r²SCAN predicts that K3NaAm2O6 (C2/c) has a sizes of spin moments (with spin-orbit coupling, Am) of 4.47 μB and a net spin moment (with spin-orbit coupling) of 9.68 μB per formula unit.
r²SCAN gives monoclinic FeRu$_{2}$Ir$_{3}$ (#11) a sizes of spin moments (with spin-orbit coupling, Fe) of 3.01 μB.
r²SCAN gives rhombohedral CePaSe$_{2}$ (#166) a sizes of spin moments (with spin-orbit coupling, Ce) of 1.05 μB, a sizes of spin moments (with spin-orbit coupling, Pa) of 0.98 μB and a net spin moment (with spin-orbit coupling) of 0.16 μB per formula unit.
r²SCAN predicts that monoclinic Eu$_{2}$Pt$_{2}$In (#15) has a sizes of spin moments (with spin-orbit coupling, Eu) of 6.74 μB and a net spin moment (with spin-orbit coupling) of 14.01 μB per formula unit.